Task: estimate the DFT-r2SCAN result for Cu-doped Σ5 (310)[001] symmetric tilt grain boundary of bcc Ta (most stable site, solute coverage of 1 atom per 1.04 nm²).
Answer: shortest Cu-Ta distance from the solute 2.59 Å, Bader charge of the Cu solute -0.93 e and Voronoi volume of the Cu solute 16.7 Å³